Calculated properties

The reaction Si-C + HCl → Si-Cl + H-C of one molecule with one Si-C bond in amorphous Si42C10O64 cell representing H-free SiOC with 9 at.% C (at one 1.89 Å bond picked as typical, with the attacked Si bonded to 2 O and 2 C, and the leaving C to 4 Si at angles of 84°, 103° and 112° to the bond) was studied in rev-vdW-DF2 on r2SCAN+rVV10 geometries (remark: barely checked against measurements; the glass is a bond-switching model; other bonds change too; probably about 0.2 eV too low, to judge by coupled cluster on molecules), where its E(TS) − E(free molecule) − E(empty glass) equals 4.21 eV and its reaction barrier measured from the molecule's most stable state beside the bond equals 2.67 eV. Within DFT-PBEsol, Mg-substituted polar orthorhombic HfO2 with Mg on 6.25% of cation sites and 3.12% of the O sites vacant to compensate it ((111) film at 0% biaxial strain, one quasi-random Hf30Mg2O62 cell, uniform polarization reversal with the polar and spacer layers swapping roles) (remark: the same calculation in r2SCAN+rVV10 missed its lab check; another path to the same state is lower; real films switch at far lower fields) is found to have an intrinsic Ec from the steepest slope of the path (forward) of 14.4 MV/cm and an intrinsic Ec from the steepest slope of the path (backward) of 10.2 MV/cm. Within DD-r2SCAN, Zn on Si's site in zinc-blende SiGe in F-43m (an ordered alloy, net spin 2 μB at charge 0 and 1 μB at charge -1) (remark: the spin is unsure; depends on the cell's size; such values missed their lab check) is found to have a reorganisation energy λ for q = 0, starting at the q = -1 equilibrium geometry of 0.03 eV, an electron–phonon coupling strength (Huang–Rhys factor) in charge state 0, from the geometry of charge state -1 of 2.0, an effective vibrational quantum ħΩ at charge 0 along the generalized coordinate Q between charge states 0 and -1 of 16 meV, a reorganisation energy λ for q = -1, starting at the q = 0 equilibrium geometry of 0.04 eV, an electron–phonon coupling strength (Huang–Rhys factor) in charge state -1, from the geometry of charge state 0 of 2.2 and an effective vibrational quantum ħΩ at charge -1 along the generalized coordinate Q between charge states 0 and -1 of 18 meV. Within transition-state theory on HSE06-D3(BJ)//r2SCAN+rVV10 with a ωB97M-V cluster correction, the etch step (*Si)3Si• + PF5(g) → (*Si)3SiF + PF4(g) (the dangling bond taking F from PF5) on mono-F-terminated Si(111), one F per top-layer Si (1.15 nm² cell) (remark: r2SCAN+rVV10 missed its lab check on barriers; semilocal DFT tends to lower or remove radicals' barriers) is found to have a log10 k_ads→TS (s⁻¹) at 25 °C, adsorbed state as reactant of -5.5 and a log10 k_ads→TS (s⁻¹) at 250 °C, adsorbed state as reactant of 2.0. A free-standing 2.91 nm thick (10-10) film of Cu-Al compound Cu2Al3 in P-3m1, no. 164 (25 atomic layers, both faces Al-terminated, 300 K, current along [0001]) was studied in DFT-r2SCAN (remark: not checked against measurements), where its ballistic conductance per unit width equals 13.3 G₀/nm, its ballistic conductance per unit area equals 0.354 ×10¹⁵ S/m², its conductance per unit cross section relative to bulk in the ballistic limit equals 0.666 and its σ/σ_bulk in the constant relaxation time approximation with τ = τ_bulk equals 0.409. Within DFT-HSE06, a hydrogen interstitial defect paired with a sodium-on-magnesium substitution in B1 MgO (charge -1, spin 1/2, about C3v symmetry, nucleus: O with 1 H at 1.95 Å, 5 Mg at 1.98 to 2.17 Å and 1 Na at 2.30 Å, 1.95 Å from the atom with the most spin, mean of 3 alike) (remark: this charge is never the stable one) is found to have a ¹⁷O Fermi contact term of -80.5 MHz, an anisotropic ¹⁷O hyperfine coupling constant b (A∥ = a + 2b) of -18.2 MHz, a ¹⁷O NQCC of 1.25 MHz, an asymmetry parameter η of 0.37, a spin density integrated over the atom's Voronoi cell of 0.108 electrons and a s-orbital spin population in the atom's PAW sphere of 0.010 electrons. Within rev-vdW-DF2 on r2SCAN+rVV10 geometries, one Ne atom in ZnSnO3 with an amorphous structure (remark: not checked against measurements; a learned potential made the glass; in some cells the energy may include a settling of the glass, or a lower site may be missing, or the gas only turns or shifts at the saddle) is found to have a diffusion energy barrier ΔE_diff (top of the easiest pathway through the glass, with the lowest-energy site as zero), median value for 3 cells of 1.58 eV. Within DFT-r2SCAN, a nitrogen-on-arsenic substitution paired with antisite gallium on the arsenic sublattice in zinc blende GaAs in F-43m, no. 216 (in its lowest form at each charge) (remark: the spin is unsure) is found to have a (1−/0) defect level above the top of the valence band of 0.30 eV, a pressure derivative of the (0/-1) level position above the valence-band maximum of -3 meV/GPa and a rate of change with pressure of EC − ET for the (0/-1) level of 113 meV/GPa. Within DFT-r2SCAN, an O atom (bonded to 1 In, 1 Ga and 2 Zn; 3.34 Å from the defect) at an O vacancy with two H 3.6 and 3.9 Å away (charge +2; as one H on metal and a hydroxyl; the missing O was bonded to 1 In and 3 Zn; the metals nearest to the vacant site are Zn at 1.7 Å, Zn at 2.2 Å, Zn at 2.2 Å, In at 2.5 Å and Zn at 3.0 Å) in amorphous In-Ga-Zn oxide (In:Ga:Zn = 2:1:3) (remark: such values missed their lab check; a learned potential made the glass) is found to have a ¹⁷O quadrupole coupling C_Q (eQV_zz/h) of 4.13 MHz and an electric field gradient asymmetry parameter of 0.25. tetragonal (P42/nmc) ZrO2 co-doped with 6.25 at.% Zn and 6.25 at.% W (cation basis) (stress-free, one quasi-random Zr28Zn2W2O64 cell) was studied in DFT-HSE06 (remark: not checked against measurements; the tetragonal cell is distorted, and is tetragonal only on average), where its smallest pseudocubic lattice constant equals 5.076 Å, its intermediate pseudocubic lattice parameter equals 5.078 Å and its longest pseudocubic axis equals 5.268 Å. An O atom (bonded to 1 In, 1 Ga and 1 Zn at 1.83 to 2.09 Å) in In-Ga-Zn oxide (amorphous, 5:1:6 metal atomic ratio) (defect-free, quenched sample 5) was studied in LAK on r2SCAN geometries (remark: such values missed their lab check; a learned potential made the glass), where its ¹⁷O quadrupole coupling C_Q (eQV_zz/h) equals 4.37 MHz. Within PBEsol on HSE06 geometries, a magnesium-on-gallium substitution paired with a beryllium-on-gallium substitution in beta-Ga2O3 in C2/m, no. 12 (charge -1, spin 1/2, on the Ga site with 4 O at a mean 1.84 Å and the Ga site with 6 O at a mean 2.00 Å, about C1 symmetry, nucleus: O with 1 Be at 1.73 Å, 1 Ga at 1.91 Å and 1 Mg at 2.17 Å, with the most spin) is found to have a ¹⁷O Fermi contact term of -26.7 MHz, an anisotropic ¹⁷O hyperfine coupling constant b (A∥ = a + 2b) of -88.5 MHz, a ¹⁷O NQCC of -7.01 MHz and a spin density integrated over the atom's Voronoi cell of 0.584 electrons. Within PBE0-D3(BJ) on r2SCAN+rVV10 geometries, the reaction Al-O + H2 → Al-H + H-O of one molecule with one Al-O bond in Al2SiO5 with an amorphous structure (at one 1.76 Å bond picked as typical, with the attacked Al bonded to 4 O, and the leaving O to 3 Al at angles of 114° and 128° to the bond) (remark: barely checked against measurements; a learned potential made the glass; probably about 0.2 eV too low, to judge by coupled cluster on molecules; the search is unsure in glasses with a metal; the attacked bond doesn't fully break; a higher saddle may lie on the way) is found to have an E(TS) − E(free molecule) − E(empty glass) of 2.43 eV and a reaction barrier measured from the molecule's most stable state beside the bond of 2.48 eV. Within r2SCAN+rVV10, the reaction Zr* + F* + CF3COOH(g) → Zr(CF3COO)* + HF(g) at a top Zr atom (originally bonded to 6 F; already out on the surface, 6.4 Å from its lattice site) on F-covered monoclinic ZrO2(-111), 18.0 F atoms/nm² (in a rebuilt form of the surface, 1.33 nm² cell) (remark: not checked against measurements; a state may be metastable; the surface has many rebuilt forms, and lower ones may exist; the surface is metastable, as it has a lower form) is found to have a ΔE of ligand uptake of -0.33 eV. A surface Ge atom (bonded to 3 Ge, and to Cl of the adsorbate; 0.4 Å below the adsorbate-free surface's top heavy atom) beside reacted GeCl4 (split into Cl2Ge (on Ge) and 2 × Cl (on Ge)) on p(2×2) asymmetric-dimer reconstruction of clean Ge(100) (coverage 0.78 per nm²) was studied in r2SCAN+rVV10 (remark: other products may be lower), where its minimum Ge–Ge bond length equals 2.46 Å, its largest bond length d(Ge–Ge) equals 2.60 Å and its d(Ge–Cl_ads) equals 2.21 Å. Within HISS, a Si dangling bond (backed by three Si, a centre of the Pb family) with added F near the interface of HfO2-on-SiO2 double layer on Si(110) (0.6 Å into the Si from interface 4, the lower (110) face of Si against SiO2) (remark: one site in one model; the site was built around H, so may be tight; a lower structure may be missing; not checked against measurements) is found to have an energy gain on capture of a free F atom (positive if bound) without change of the charge state 0 of 5.72 eV, a binding energy relative to an isolated F atom with the Fermi level at the Si valence band maximum (positive = bound) of 5.64 eV, a fluorine binding energy referenced to the free atom for a Fermi level in the middle of the silicon band gap (positive when bound) of 5.72 eV and an E_bind (isolated F atom reference, EF = E_CBM(Si), > 0 if bound) of 5.55 eV. Within HISS, a gold-on-aluminum substitution in α-Al2O3 in R-3c, no. 167 (net spin 0 μB at charge +2 and 1 μB at charge +1) (remark: such values missed their lab check) is found to have a vertical emission energy for radiative electron capture at charge state +2 of 5.55 eV, an E_abs for electron photoemission to the conduction band from q = +1 (vertical) of 8.61 eV, a vertical emission energy for recombination of a valence band hole with the defect in charge state +1 of 0.84 eV and an E_abs for hole photoemission to the valence band from q = +2 (vertical) of 3.89 eV. A lutetium-on-hafnium substitution in baddeleyite-type HfO2 (charge -1, atom: O with 2 Hf at 2.00 to 2.08 Å and 1 Lu at 2.14 Å, 2.1 Å from the defect) was studied in HSE06 ΔSCF on r2SCAN geometries (remark: such values missed their lab check), where its O 1s BE shift referenced to the same crystallographic site in the pristine host equals -0.58 eV and its O 1s BE shift referenced to the mean over O sites in the pristine host equals -0.84 eV. Within r2SCAN+rVV10, the etch step (*O)SiF3 + HCl(g) + NH3(g) → *OH + NH3(g) + SiClF3(g) (HCl breaking the last Si-O back bond, with NH3 as the proton's relay; once the site has reacted with 2 HF) on α-cristobalite SiO2(101) surface with 4.9 single silanols/nm² (1.63 nm² cell) (remark: the saddle covers only a later part of the step) is found to have a zero-point vibrational energy (ZPVE) contribution to the transition state energy relative to isolated reactants of 0.20 eV. a shorted capacitor of polar (Pca21) Hf0.5Zr0.5O2 (111) between Pt(111) electrodes (10 cation planes thick, ordered alloy, fcc Pt strained to fit the film, abrupt single-domain model, polarization counted from cubic fluorite) was studied in RPBE on r2SCAN+rVV10 geometries (remark: the same calculation in r2SCAN+rVV10 missed its lab check; an electrode reconstructed; includes any change in the interface's bonding), where its electron barrier change ΔΦn upon polarization switching (away from the electrode minus toward it) equals 0.02 eV. Pt on Zr's site in monoclinic ZrO2 in P21/c (charge -1, spin 1/2, about C1 symmetry, nucleus: Zr with 7 O at 1.99 to 2.32 Å, 3.97 Å from the atom with the most spin) was studied in PBEsol on HSE06 geometries (remark: this charge is never the stable one), where its spin density integrated over the atom's Voronoi cell equals 0.021 electrons. wet-chemical oxidation of the Si-Si bond in the SiGe model cluster SiF3-Si(SiH3)2GeH3 by aqueous HO2⁻ (3 further explicit waters, etchant at 1 mol/L, multistep oxidation) was studied in ωB97M-V/SMD//B3LYP-D4 (remark: this method missed its lab check), where its contribution of the gas-phase electronic energy to Δ‡G at T = 25 °C equals 17.3 kJ mol⁻¹, its continuum solvation contribution to ΔG‡ at 25 °C equals 26.4 kJ mol⁻¹, its ZPE correction to the activation free energy at 25 °C equals -6.1 kJ mol⁻¹, its thermal enthalpy term in the activation free energy at 25 °C equals 0.1 kJ mol⁻¹ and its −TΔ‡S (25 °C) equals -0.3 kJ mol⁻¹. Within DFT-PBEsol, the band of the rock of CH3 bonded to three Ru (the higher in wavenumber of 2 such; one mode per cell) at the reacting site before the step Me* + H* → CH4 (earlier: CH4 dissociates at a bond to H) on bare ruthenium (0001) substrate (1.0 nm² cell) (remark: not checked against measurements) is found to have an infrared band strength per cell for out-of-plane polarisation of 0.0 km/mol. Vacancy-mediated migration of bismuth in Ru-Al compound Ru2Al3 in I4/mmm, no. 139 (starting from Bi on Ru's site and a vacancy of Ru, whose lowest pair has Bi moved to Al's site, rich limits set by the pure elements or spontaneous vacancies, ignoring other compounds) was studied in PBEsol on r2SCAN geometries (remark: the same calculation in r2SCAN missed its lab check; an upper bound; diffusion in real samples may be far faster), where its diffusion activation energy at the equilibrium vacancy concentration under Ru-rich conditions equals 5.27 eV and its diffusion activation energy at the equilibrium vacancy concentration under Al-rich conditions equals 3.59 eV. An In atom (bonded to 6 O; 2.97 Å from the defect) at interstitial H (charge +1; as a hydroxyl; nearest metals Zn at 2.4 Å, Ga at 2.4 Å, In at 2.4 Å, In at 2.5 Å and Zn at 2.6 Å) in In-Ga-Zn oxide (amorphous, 5:1:3 metal atomic ratio) was studied in LAK on r2SCAN geometries (remark: such values missed their lab check, which had only other elements; a learned potential made the glass), where its ¹¹⁵In nuclear quadrupole coupling constant (C_Q) equals -155 MHz. An O atom (bonded to 4 Zn; 3.76 Å from the defect) at interstitial H (charge +1; as a hydroxyl; nearest metals Zn at 2.2 Å, Zn at 2.4 Å, Zn at 2.4 Å, Zn at 2.7 Å and In at 2.7 Å) in amorphous In-Zn oxide (In:Zn = 1:5) was studied in DFT-r2SCAN (remark: not checked against measurements; a learned potential made the glass; includes a lasting rearrangement of the glass; without the cell's charged background, about 0.2 eV higher per unit of positive charge; with the core hole its sign may differ), where its ΔEB(O 1s, initial state) with respect to the pristine-film O average equals 0.77 eV and its defect-induced initial-state shift in the O 1s binding energy of the same atom equals 0.35 eV. Within HSE06 on r2SCAN geometries, an In atom (with a share of the trapped electrons; neighbours O at 2.18, 2.21, 2.21, 2.25 and 2.36 Å; nearest metal In at 2.89 Å; 3.93 Å from the defect) at interstitial H (charge -1; as a hydroxyl; nearest metals In at 2.6 Å, In at 2.7 Å, In at 2.8 Å, Zn at 3.2 Å and In at 3.2 Å) in In-Ga-Zn oxide (amorphous, 4:1:1 metal atomic ratio) (remark: such values missed their lab check, which had only other elements; a learned potential made the glass; it may ionize in a larger cell; metals trap two of the electrons, and in HSE06 such forms are almost never as stable as charge +1) is found to have a ¹¹⁵In nuclear quadrupole coupling constant (C_Q) of 217 MHz and an electric field gradient asymmetry parameter of 0.30. the reaction HCOOH* → COOH* + H* on Mo(321) precovered with 3.6 N(CH3)2 per nm² (1.11 nm² cell) was studied in optB88-vdW//rev-vdW-DF2 (remark: the same calculation in rev-vdW-DF2 missed its lab check on clean surfaces' barriers), where its forward barrier Ea,fwd, referenced to the adsorbed reactant equals 0.27 eV, its reverse reaction barrier with respect to separately adsorbed products equals 1.05 eV and its transition-state energy relative to that on the clean surface, both referenced to the gas phase equals 0.13 eV. Within LAK on r2SCAN geometries, an O atom (bonded to 2 In and 1 Zn; 2.75 Å from the defect) at interstitial H (charge -1; as H on metal; nearest metals Zn at 1.7 Å, In at 2.1 Å, In at 2.2 Å, In at 3.0 Å and In at 3.0 Å) in amorphous In-Zn oxide (In:Zn = 2:1) (remark: such values missed their lab check; a learned potential made the glass; usually not the lowest form at this charge) is found to have a ¹⁷O quadrupole coupling C_Q (eQV_zz/h) of 4.41 MHz. ZrSSe on ZrSe2 with the S plane at the interface (S-Zr-Se upward), sliding from AbC AbC to AbC BcA stacking (sites lettered from the bottom, anions in capitals, strained to a common lattice) was studied in HSE06-D3(BJ) on r2SCAN+rVV10 geometries (remark: not checked against measurements), where its change in the electrostatic potential jump, upper minus lower vacuum equals -57.6 mV and its switchable 2D sheet polarization (half the size of the change in dipole per area normal to the plane) equals 0.255 pC/m. A cobalt-on-arsenic substitution in monoclinic As2Se3 in P2_1/c, no. 14 (on the 4e site with 3 Se neighbours at a mean 2.42 Å, with the pure elements as reservoirs) was studied in rev-vdW-DF2 with HSE06 band edges (remark: not checked against measurements), where its midgap formation energy equals 1.21 eV and its ground-state defect charge for EF − EV = Eg/2 equals 0.00 e. Within ωB97M-V/SMD//B3LYP-D4, the acid hydrolysis of the Si-O bond in SiH3-OH by aqueous H3O⁺ (3 further explicit waters, etchant at 1 mol/L, associative path) (remark: this method missed its lab check; probably too high, as the hydronium must stay beside the bond) is found to have a maximum Gibbs energy rise from the reactants or any minimum to a later transition state at 25 °C of 46.5 kJ mol⁻¹, a log10 of the per-bond transition state theory rate in s⁻¹ at 25 °C in 1 M etchant of 4.7 and a log_10 of the per-bond second-order Eyring rate constant (M⁻¹ s⁻¹) at 25 °C in the dilute limit of 4.7.